First-principles data

N dangling bond bonded to three Ga, close to the interface of SiO2 on polar Al0.25Ga0.75N faces, 0.9 Å into the Al0.25Ga0.75N from interface 2, the N face, (000-1), of Al0.25Ga0.75N against SiO2, total charge 0, reaction: N• + H2 → N-H + H by RPBE (remark: one path at one site in one model; not checked against measurements) → EIS − E(DB⁰) − E(H2, gas) 0.18 eV, ΔEFS vs. DB⁰ + H2(g) 0.02 eV, reaction energy at infinite separation of reactants and products -0.10 eV
dangling bond on a Si atom back-bonded to two Si atoms and one O atom near the HfO2/SiO2/Si(001) interface (model 2), 0.5 Å into the Si from interface 1, the upper (001) face of Si against SiO2, total charge 0, reaction: Si• + H2 → Si-H + H by r2SCAN+rVV10 (remark: one path at one site in one model; the released atom ends up bonded, not free; the same calculation in HSE06 missed its lab check) → EIS − E(DB⁰) − E(H2, gas) -0.13 eV, relative energy of the transition state (zero: separated neutral dangling bond and H2 gas molecule) 0.65 eV, ΔEFS vs. DB⁰ + H2(g) -1.13 eV, reaction energy at infinite separation of reactants and products 0.99 eV
an N dangling bond (backed by two Si) near the interface of Si3N4 on the polar faces of Al0.25Ga0.75N, 3.3 Å into the amorphous Si3N4 from interface 1, the metal face, (0001), of Al0.25Ga0.75N against Si3N4, total charge 0, reaction: N• + H2 → N-H + H by RPBE (remark: one path at one site in one model; not checked against measurements) → EIS − E(DB⁰) − E(H2, gas) 0.82 eV, relative energy of the transition state (zero: separated neutral dangling bond and H2 gas molecule) 0.97 eV, ΔEFS vs. DB⁰ + H2(g) 0.48 eV, reaction energy at infinite separation of reactants and products 0.13 eV
Si dangling bond with mixed Ge/O/Si backbonding near the interface of a HfO2/SiO2 stack on Si0.75Ge0.25(001) pseudomorphic to Si, 0.6 Å into the Si0.75Ge0.25 from interface 1, the upper (001) face of Si0.75Ge0.25 against SiO2, total charge 0, reaction: Si• + H2 → Si-H + H by r²SCAN (remark: one path at one site in one model; the released atom ends up bonded, not free; the same calculation in HSE06 missed its lab check) → EIS − E(DB⁰) − E(H2, gas) 0.09 eV, relative energy of the transition state (zero: separated neutral dangling bond and H2 gas molecule) 0.89 eV, reaction energy at infinite separation of reactants and products 1.13 eV
near-interface Si dangling bond (back bonds: 2 N, 1 O) in Si4O5N2 on Si(001), 1.9 Å into the amorphous Si4O5N2 from interface 1, total charge 0, reaction: Si• + H2 → Si-H + H by r2SCAN+rVV10 (remark: one path at one site in one model; not checked against measurements) → EIS − E(DB⁰) − E(H2, gas) -0.13 eV, relative energy of the transition state (zero: separated neutral dangling bond and H2 gas molecule) 0.48 eV, ΔEFS vs. DB⁰ + H2(g) 0.37 eV, reaction energy at infinite separation of reactants and products 0.54 eV
threefold-coordinated C atom with one dangling bond and three Si neighbours, near the interface between SiO2 and 4H-SiC(11-20), 0.8 Å into the 4H-SiC from interface 2, total charge 0, reaction: C• + H2 → C-H + H by RPBE (remark: one path at one site in one model; the same calculation in HSE06 missed its lab check) → EIS − E(DB⁰) − E(H2, gas) 0.35 eV, relative energy of the transition state (zero: separated neutral dangling bond and H2 gas molecule) 1.24 eV, ΔEFS vs. DB⁰ + H2(g) 0.72 eV, reaction energy at infinite separation of reactants and products 0.48 eV
silicon dangling bond with two Si neighbors and one O neighbor, near the interface of a Hf0.5Zr0.5O2/SiO2 bilayer on Si(001), 0.5 Å into the Si from interface 4, the lower (001) face of Si against SiO2, total charge 0, reaction: Si• + H2 → Si-H + H by RPBE (remark: one path at one site in one model; the released atom ends up bonded, not free; the same calculation in HSE06 missed its lab check) → EIS − E(DB⁰) − E(H2, gas) 0.08 eV, relative energy of the transition state (zero: separated neutral dangling bond and H2 gas molecule) 1.22 eV, ΔEFS vs. DB⁰ + H2(g) -0.04 eV, reaction energy at infinite separation of reactants and products 1.09 eV
N dangling bond with three Ga back bonds close to the interface of Al2O3 on (0001) Al0.25Ga0.75N, 1.0 Å into the Al0.25Ga0.75N from interface 2, the N face, (000-1), of Al0.25Ga0.75N against Al2O3, total charge 0, reaction: N• + H2 → N-H + H by r2SCAN+rVV10 (remark: one path at one site in one model; the start was held apart, and is no minimum; not checked against measurements) → EIS − E(DB⁰) − E(H2, gas) 0.38 eV
Ge dangling bond back-bonded to three O atoms near the GeO2/Ge(001) interface, 3.7 Å into the amorphous GeO2 from interface 2, total charge 0, reaction: Ge• + H2 → Ge-H + H by HSE06 (remark: one path at one site in one model; not checked against measurements) → EIS − E(DB⁰) − E(H2, gas) -0.01 eV, relative energy of the transition state (zero: separated neutral dangling bond and H2 gas molecule) 1.20 eV, ΔEFS vs. DB⁰ + H2(g) 0.99 eV, reaction energy at infinite separation of reactants and products 0.98 eV
threefold-coordinated C atom with one dangling bond and three Si neighbours, near the interface between Al2O3 and 4H-SiC(0001), 0.9 Å into the 4H-SiC from interface 2, the C face, (000-1), of 4H-SiC against Al2O3, total charge 0, reaction: C• + H2 → C-H + H by HSE06 (remark: one path at one site in one model; the released atom ends up bonded, not free; this method missed its lab check) → EIS − E(DB⁰) − E(H2, gas) 0.92 eV, relative energy of the transition state (zero: separated neutral dangling bond and H2 gas molecule) 0.95 eV, reaction energy at infinite separation of reactants and products 0.26 eV
SiO2 on Si0.75Ge0.25(001) coherently strained to Si, Si dangling bond (backed by two Si and one Ge, a centre of the Pb family) near the interface, 0.9 Å into the Si0.75Ge0.25 from interface 1, total charge 0, reaction: Si• + H2 → Si-H + H by RPBE (remark: one path at one site in one model; the released atom ends up bonded, not free; the same calculation in HSE06 missed its lab check) → EIS − E(DB⁰) − E(H2, gas) 0.32 eV, relative energy of the transition state (zero: separated neutral dangling bond and H2 gas molecule) 1.60 eV, reaction energy at infinite separation of reactants and products 1.33 eV
threefold-coordinated As with a dangling bond, bonded to one As, one Ga and one In, near the interface of Al2O3 on the As-terminated In0.5Ga0.5As(001) surface, 1.4 Å into the In0.5Ga0.5As from interface 2, the lower As-terminated (001) face of In0.5Ga0.5As against Al2O3, total charge 0, reaction: As• + H2 → As-H + H by LC-ωPBE (remark: one path at one site in one model; the dangling bond's spin starts on another atom; the released atom ends up bonded, not free; not checked against measurements) → EIS − E(DB⁰) − E(H2, gas) -0.22 eV, reaction energy at infinite separation of reactants and products 1.37 eV
N dangling bond bonded to three Ga, close to the interface of SiO2 on polar GaN faces, 1.0 Å into the GaN from interface 2, the N face, (000-1), of GaN against SiO2, total charge 0, reaction: N• + H2 → N-H + H by LC-ωPBE (remark: one path at one site in one model; the reactants have a lower arrangement; not checked against measurements) → EIS − E(DB⁰) − E(H2, gas) 0.81 eV
a Si dangling bond (backed by two Si and one O) near the interface of Al2O3 on Si(001), 0.6 Å into the Si from interface 1, the upper (001) face of Si against Al2O3, total charge 0, reaction: Si• + H2 → Si-H + H by RPBE (remark: one path at one site in one model; the released atom ends up bonded, not free; may include a change elsewhere in the stack; the same calculation in HSE06 missed its lab check) → EIS − E(DB⁰) − E(H2, gas) 0.46 eV, relative energy of the transition state (zero: separated neutral dangling bond and H2 gas molecule) 1.21 eV, reaction energy at infinite separation of reactants and products 1.40 eV
three-coordinated Si dangling-bond site (all three neighbours O) near the interface of SiO2 on a Si(001) substrate, interface model 2, 2.6 Å into the amorphous SiO2 from interface 1, total charge 0, reaction: Si• + H2 → Si-H + H by r²SCAN (remark: one path at one site in one model; the reactants have a lower arrangement; the same calculation in HSE06 missed its lab check) → EIS − E(DB⁰) − E(H2, gas) 0.26 eV
threefold-coordinated Ge with two Si and one Ge neighbours and an unpaired dangling bond, near SiO2 on relaxed Si0.25Ge0.75(001), 0.9 Å into the Si0.25Ge0.75 from interface 1, total charge 0, reaction: Ge• + H2 → Ge-H + H by r2SCAN+rVV10 (remark: one path at one site in one model; the released atom ends up bonded, not free; the same calculation in HSE06 missed its lab check) → EIS − E(DB⁰) − E(H2, gas) -0.10 eV, relative energy of the transition state (zero: separated neutral dangling bond and H2 gas molecule) 0.56 eV, reaction energy at infinite separation of reactants and products 1.35 eV
near-interface N dangling bond back-bonded to two Si for Si3N4 on polar GaN faces, 4.8 Å into the amorphous Si3N4 from interface 2, the N face, (000-1), of GaN against Si3N4, total charge 0, reaction: N• + H2 → N-H + H by LC-ωPBE (remark: one path at one site in one model; not checked against measurements) → EIS − E(DB⁰) − E(H2, gas) 0.43 eV, relative energy of the transition state (zero: separated neutral dangling bond and H2 gas molecule) 0.60 eV, ΔEFS vs. DB⁰ + H2(g) -0.17 eV, reaction energy at infinite separation of reactants and products -0.35 eV
near-interface Si dangling bond (back bonds: 2 N, 1 O) in Si2N2O on Si(001), 3.5 Å into the amorphous Si2N2O from interface 1, total charge 0, reaction: Si• + H2 → Si-H + H by HISS (remark: one path at one site in one model; not checked against measurements) → EIS − E(DB⁰) − E(H2, gas) 0.62 eV, relative energy of the transition state (zero: separated neutral dangling bond and H2 gas molecule) 0.86 eV, ΔEFS vs. DB⁰ + H2(g) 0.71 eV, reaction energy at infinite separation of reactants and products 0.36 eV
an N dangling bond (backed by three Ga) near the interface of Al2SiO5 on GaN(0001), 1.1 Å into the GaN from interface 2, the N face, (000-1), of GaN against Al2SiO5, total charge 0, reaction: N• + H2 → N-H + H by RPBE (remark: one path at one site in one model; the start was held apart, and is no minimum; the released atom ends up bonded, not free; not checked against measurements) → EIS − E(DB⁰) − E(H2, gas) 1.17 eV
dangling bond of As3≡Ga• type near the GaAs(110)/HfO2 interface, 1.0 Å into the GaAs from interface 1, the upper (110) face of GaAs against HfO2, total charge 0, reaction: Ga• + H2 → Ga-H + H by HISS (remark: one path at one site in one model; the H2 is bound to the site; the released atom ends up bonded, not free; an end point may not be fully relaxed; not checked against measurements) → EIS − E(DB⁰) − E(H2, gas) 0.41 eV, relative energy of the transition state (zero: separated neutral dangling bond and H2 gas molecule) 1.19 eV, reaction energy at infinite separation of reactants and products 1.33 eV
a Si dangling bond (backed by one Ge, one O and one Si) near the interface of HfO2/SiO2 on Si0.5Ge0.5(001) strained to Si, 0.4 Å into the Si0.5Ge0.5 from interface 4, the lower (001) face of Si0.5Ge0.5 against SiO2, total charge 0, reaction: Si• + H2 → Si-H + H by r2SCAN+rVV10 (remark: one path at one site in one model; the released atom ends up bonded, not free; the same calculation in HSE06 missed its lab check) → EIS − E(DB⁰) − E(H2, gas) -0.28 eV, relative energy of the transition state (zero: separated neutral dangling bond and H2 gas molecule) 0.72 eV, reaction energy at infinite separation of reactants and products 1.00 eV